Calculated properties

At the phonons alone in PBEsol, at 300 K level, Hf4TeSe (P-6m2) shows an electron λ_mfp(300 K) of 6.9 nm.
According to phonons alone in PBEsol, at 300 K, NbIr3 (Pm-3m, No. 221) has an electron λ_mfp(300 K) of 19.1 nm.
According to phonons alone in PBEsol, at 300 K, LiYSb2 (P4/nmm, No. 129) has an electron λ_mfp(300 K) of 10.9 nm.
At the phonons alone in PBEsol, at 300 K level, LuGaAl2 (P4/mmm, No. 123) shows an electron λ_mfp(300 K) of 13.5 nm.
At the phonons alone in PBEsol, at 300 K level, Au5Cd (P-62m, No. 189) shows an electron λ_mfp(300 K) of 22.0 nm.
According to phonons alone in PBEsol, at 300 K, KAuZn2 (R-3m) has an electron λ_mfp(300 K) of 10.4 nm.
According to phonons alone in PBEsol, at 300 K, ThRu3C (Pm-3m, No. 221) has an electron λ_mfp(300 K) of 17.3 nm.
At the phonons alone in PBEsol, at 300 K level, NiPdZn2 (P4/mmm, No. 123) shows an electron λ_mfp(300 K) of 28.3 nm.
According to phonons alone in PBEsol, at 300 K, YRh2B2 (I4/mmm, No. 139) has an electron λ_mfp(300 K) of 7.8 nm.
At the phonons alone in PBEsol, at 300 K level, Li3Ag3In2 (R3m, No. 160) shows an electron λ_mfp(300 K) of 11.2 nm.
At the phonons alone in PBEsol, at 300 K level, Pt2GaAl2 (P-3m1) shows an electron λ_mfp(300 K) of 23.0 nm.
At the phonons alone in r2SCAN, at 300 K level, Heusler Rh2CuSn (Fm-3m) shows an electron λ_mfp(300 K) of 33.8 nm.